| Formula | Space group | Case | lab value | Functional | Remark | Result |
|---|---|---|---|---|---|---|
| BeHfSi | No. 194 | - | - | DFT (PBE) | - | atomic volume 14.2 Å3/atom |
| ZrSnSe$_4$ | - | two-dimensional structure, biaxial in-plane strain ε = +1.2% | - | DFT (PBEsol) | without LO-TO splitting | highest optical phonon frequency at Γ 237 cm^-1 |
| Co$_4$B$_3$ | No. 15 | ε$_{biax}$ = +3% in the (100) plane | - | DFT (PBE) | - | largest B–ligand distance in the first coordination shell 2.577 Å; relative change in the (100) interplanar spacing -2.099 % |
| Co2AgCu2 | R-3m | -1.2% biaxial strain in the (0001) plane | - | DFT (PBE) | - | relative change in the (0001) interplanar spacing 0.821 % |
| CuZn$_2$O$_3$ | No. 156 | ordered P3m1 structure with 33% unlike-atom pairs | - | DFT (PBE) | doubtful | density of states within about 0.4 eV of the Fermi energy 0.493 states/eV per atom; electron spin polarization in an energy window around E$_F$ -7.25 % |
| ordered Ge$_{0.25}$Si$_{0.75}$O$_2$ | No. 160 | - | - | DFT (PBE) | - | a-axis length 5.362 Å; c 26.36 Å; density ρ 2.162 g/cm3; nearest-neighbor distance averaged over all atoms 1.623 Å |
| Co$_2$AgAl$_2$ | No. 139 | - | - | SevenNet-l3i5 (machine-learned potential) | doubtful: it relaxed to a cell whose proportions differ from the given one's by over 8%; without LO-TO splitting | highest optical phonon frequency at Γ 358 cm^-1 |
| ilmenite TiFeO$_3$ | No. 148 | - | formation enthalpy -1246.4 kJ/mol (298 K) | DFT (PBE) | doubtful: it includes the strain energy of another functional's geometry | formation enthalpy -2.22 eV per atom |
| Cr$_2$CoTl | No. 225 | - | - | optB86b-vdW | - | formation enthalpy 0.75 eV per atom |
| ordered HgS$_{0.5}$Te$_{0.5}$ | No. 160 | - | - | SevenNet-l3i5 (machine-learned potential) | - | atomic volume 32.0 Å3/atom |
| rock-salt MnS | Fm-3m | on the lattice of CdS | - | HSE03 | - | total magnetic moment per atom 2.50 μB/atom |
| TiTaRu2 | Fm-3m | at 3 GPa | - | DFT (PBE) | - | average v$_F$ 3.464 10⁵ m/s |